formula; space group; theory; remark; ΔE_f [eV/atom]
Ga2GeTe4; #119; rSCAN; doubtful: it includes the strain energy of another functional's geometry; -0.06
Sr2Ir4InGe3; #115; mBEEF; doubtful: it includes the strain energy of another functional's geometry; -0.55